{"compound": "ordered Ga₀.₇₅Al₀.₂₅N", "space_group": "Cmc2₁, #36", "method": "a search for surface states (r²SCAN)", "remark": "may differ on a face or cut of like energy", "theoretical semilocal surface band gap [eV]": 2.42}
{"compound": "SrMgC4", "space_group": "P42/nnm", "method": "a search for surface states (r²SCAN)", "remark": "may differ on a face or cut of like energy", "theoretical semilocal surface band gap [eV]": 2.80}
{"compound": "Ir2Si3S3", "space_group": "R-3", "method": "a search for surface states (r²SCAN)", "remark": "may differ on a face or cut of like energy", "theoretical semilocal surface band gap [eV]": 0.84}
{"compound": "Sn(SO₄)₂", "space_group": "P2₁/c, #14", "method": "a search for surface states (r²SCAN)", "remark": "may differ on a face or cut of like energy", "theoretical semilocal surface band gap [eV]": 2.92}